## amorphous phase of InGaZnO₄ (3 K/ps quench), Zn atom (bonded to 4 O; 2.90 Å from the defect) at interstitial H (charge +1; as a hydroxyl; nearest metals Zn at 2.4 Å, In at 2.7 Å, Zn at 2.9 Å, Ga at 3.0 Å and Zn at 3.0 Å)
HSE06 on r2SCAN geometries results
remark: such values missed their lab check; a learned potential made the glass; includes a lasting rearrangement of the glass
⁶⁷Zn quadrupolar coupling constant C_Q: 16.0 MHz

## amorphous In-Ga-Zn oxide (In:Ga:Zn = 1:1:4), Zn atom (bonded to 3 O; 3.77 Å from the defect) at interstitial H (charge +1; as a hydroxyl; nearest metals Zn at 2.3 Å, Zn at 2.5 Å, Zn at 2.5 Å, In at 2.6 Å and Ga at 2.7 Å)
HSE06 on r2SCAN geometries results
remark: such values missed their lab check; a learned potential made the glass
⁶⁷Zn quadrupolar coupling constant C_Q: 44.7 MHz